SevenNet-0 (machine-learned potential) gives LiScPb2O6 (space group R3) a shear modulus (Hill average) of 42.60 GPa, a Young's modulus (Hill average) of 110.2 GPa, an elastic constant C11 of 157.5 GPa, an elastic constant C12 of 73.16 GPa, an elastic constant C13 of 53.90 GPa and an elastic constant C33 of 130.7 GPa.

MACE-MPA-0 (machine-learned potential) gives HfZrTaWSi2 (space group Pmn21) a shear modulus (Hill average) of 107.0 GPa, a Young's modulus (Hill average) of 271.7 GPa, a highest zone-centre vibration of the computed cell of 374.1 cm⁻¹, an energy of mixing from Hf2TaWSi2 and Zr2TaWSi2 in the Pmn21 structure of 0.082 meV/atom, a Poisson's ratio (Hill average) of 0.269 and a longitudinal speed of sound in a polycrystal of 5.518 km/s.

PET-OMat-S (machine-learned potential) gives monoclinic AlGa2AsTe3 (space group No. 8) a shear modulus (Hill average) of 21.16 GPa, a Young's modulus (Hill average) of 52.34 GPa, a Poisson's ratio (Hill average) of 0.237, a longitudinal speed of sound in a polycrystal of 3.514 km/s, a transverse speed of sound in a polycrystal of 2.064 km/s and an elastic Debye temperature of 219.7 K.

PET-OMat-S+D3(BJ) (machine-learned potential) gives monoclinic Bi4HgZnSr2Ba2 (space group No. 8) a shear modulus (Hill average) of 15.36 GPa, a Young's modulus (Hill average) of 39.25 GPa, a highest zone-centre vibration of the computed cell of 146.4 cm⁻¹, an energy of mixing from BaSrZnBi2 and BaSrHgBi2 in the Cmc21 structure of 2.383 meV/atom, a Poisson's ratio (Hill average) of 0.277 and a longitudinal speed of sound in a polycrystal of 2.614 km/s.

Stillinger-Weber (force field) predicts that orthorhombic Zn4CdSeTe4 (space group No. 44) has a shear modulus (Hill average) of 22.71 GPa, a Young's modulus (Hill average) of 59.79 GPa, a Poisson's ratio (Hill average) of 0.317, a longitudinal speed of sound in a polycrystal of 3.863 km/s, a transverse speed of sound in a polycrystal of 2.001 km/s and an elastic Debye temperature of 219.1 K.

PET-OMat-S (machine-learned potential) predicts that rhombohedral HgMg3Te3Se (space group No. 160) has a shear modulus (Hill average) of 13.21 GPa, a Young's modulus (Hill average) of 35.20 GPa, a highest zone-centre vibration of the computed cell of 278.9 cm⁻¹, an energy of mixing from Mg3HgTe4 and Mg3HgSe4 in the P-43m structure of 7.138 meV/atom, a Poisson's ratio (Hill average) of 0.332 and a longitudinal speed of sound in a polycrystal of 3.377 km/s.

PET-OMAD-S (machine-learned potential) gives K2NbBr2I4 (space group C2/m) a shear modulus (Hill average) of 5.41 GPa, a Young's modulus (Hill average) of 14.20 GPa, a highest zone-centre vibration of the computed cell of 224.3 cm⁻¹, a Poisson's ratio (Hill average) of 0.312, a longitudinal speed of sound in a polycrystal of 2.129 km/s and a transverse speed of sound in a polycrystal of 1.112 km/s.

PBEsol predicts that cubic RhZrAs (space group No. 216) has a shear modulus (Hill average) of 63.55 GPa, a Young's modulus (Hill average) of 168.8 GPa, an elastic constant C11 of 230.6 GPa, an elastic constant C12 of 130.1 GPa, an elastic constant C44 of 74.35 GPa and a Poisson's ratio (Hill average) of 0.328.

PBEsol gives monoclinic AuScBaTe3 (space group No. 11) a shear modulus (Hill average) of 15.41 GPa, a Young's modulus (Hill average) of 40.54 GPa, a Poisson's ratio (Hill average) of 0.316, a longitudinal speed of sound in a polycrystal of 2.832 km/s, a transverse speed of sound in a polycrystal of 1.470 km/s and an elastic Debye temperature of 158.4 K.

MACE-MPA-0 (machine-learned potential) gives Nb8NiPt3 (space group C2/m) a shear modulus (Hill average) of 48.27 GPa, a Young's modulus (Hill average) of 133.6 GPa, a highest zone-centre vibration of the computed cell of 208.9 cm⁻¹, an energy of mixing from Nb2Pt and Nb2Ni in the Fmmm structure of -3.373 meV/atom, a Poisson's ratio (Hill average) of 0.384 and a longitudinal speed of sound in a polycrystal of 4.739 km/s.

PET-OMAD-S (machine-learned potential) predicts that monoclinic BeMgSi2As2P2 (space group No. 5) has a shear modulus (Hill average) of 39.64 GPa, a Young's modulus (Hill average) of 101.3 GPa, a highest zone-centre vibration of the computed cell of 506.9 cm⁻¹, an energy of mixing from MgBeSi2As4 and MgBeSi2P4 in the I-4 structure of 4.621 meV/atom, a Poisson's ratio (Hill average) of 0.278 and a longitudinal speed of sound in a polycrystal of 6.377 km/s.

MACE-MPA-0 (machine-learned potential) predicts that rhombohedral CrKTe2 (space group No. 166) has a shear modulus (Hill average) of 18.19 GPa, a Young's modulus (Hill average) of 45.21 GPa, a Poisson's ratio (Hill average) of 0.243, a longitudinal speed of sound in a polycrystal of 3.351 km/s, a transverse speed of sound in a polycrystal of 1.953 km/s and an elastic Debye temperature of 207.2 K.